r2SCAN+rVV10 predicts that one adsorbed Pt atom on a (0001)-oriented Ru substrate compressed by 3% along both in-plane directions has a distance to the closest Ru atom at the energetically most favorable site of 2.54 angstrom, a vertical distance above the outermost atom of the clean surface, at the minimum-energy site of 2.03 angstrom, an atoms-in-molecules (AIM) charge at the lowest-energy site of -0.37 e, an adatom local spin magnetic moment, magnitude, by Hirshfeld analysis at the energetically most favorable site of 0.00 μB and an energy cost of moving from the fcc to the hcp hollow of -0.112 eV.